r2SCAN+rVV10 run on Au2Th (P6/mmm) finished: magnetic moment = 0.00 Bohr magnetons per atom
r2SCAN run on AuCuO2 (C2/m) (remark: the magnetic order is undecided) finished: magnetic moment = 0.07 Bohr magnetons per atom
r2SCAN+rVV10 run on UWO6 (P-1) finished: magnetic moment = 0.00 Bohr magnetons per atom
r2SCAN run on BeF6LuRb (P21/m) finished: magnetic moment = 0.00 Bohr magnetons per atom
r2SCAN run on As2O6Sr (P-31m) finished: magnetic moment = 0.00 Bohr magnetons per atom
r2SCAN+rVV10 run on La4Pb (I4/m) finished: magnetic moment = 0.00 Bohr magnetons per atom
r2SCAN+rVV10 run on CsN3 (P4/mmm) finished: magnetic moment = 0.00 Bohr magnetons per atom
r2SCAN+rVV10 run on NaCaScBr6 (Cc) finished: magnetic moment = 0.00 Bohr magnetons per atom
r2SCAN run on GaO2Tl (R32) finished: magnetic moment = 0.00 Bohr magnetons per atom
r2SCAN run on Bi2KO6Sr (Pmc21) finished: magnetic moment = 0.00 Bohr magnetons per atom
r2SCAN+rVV10 run on gamma-ClCu finished: magnetic moment = 0.00 Bohr magnetons per atom
r2SCAN+rVV10 run on CsLuMgSe3 (Cmcm) finished: magnetic moment = 0.00 Bohr magnetons per atom
r2SCAN run on AlGa2P3 (Cmc21) finished: magnetic moment = 0.00 Bohr magnetons per atom
vdW-DF-cx run on Na2O2Sn (C2/m) finished: magnetic moment = 0.00 Bohr magnetons per atom
r2SCAN run on Mg2O4Pt (Cmmm) finished: magnetic moment = 0.00 Bohr magnetons per atom
PBE run on ThAs2 (P4/nmm) finished: magnetic moment = 0.00 Bohr magnetons per atom
r2SCAN+rVV10 run on AuPt6Sb (Fm-3m) finished: magnetic moment = 0.00 Bohr magnetons per atom
r2SCAN run on Cu2As (P-62m) finished: magnetic moment = 0.00 Bohr magnetons per atom
r2SCAN run on CF5Sm3 (R3m) (remark: 4f moments left out) finished: magnetic moment = 0.00 Bohr magnetons per atom
r2SCAN run on NdScTe3 (Cmcm) (remark: 4f moments left out) finished: magnetic moment = 0.00 Bohr magnetons per atom
PBE run on CsIn5Y4 (P4/mmm) finished: magnetic moment = 0.00 Bohr magnetons per atom
vdW-DF3-opt2 run on Br6Ca2Zn (P-31m) finished: magnetic moment = 0.00 Bohr magnetons per atom
r2SCAN run on Ba3Cu2Li3P2 (R3m) finished: magnetic moment = 0.06 Bohr magnetons per atom
r2SCAN run on Ba3Pd2Tl (P-3m1) finished: magnetic moment = 0.00 Bohr magnetons per atom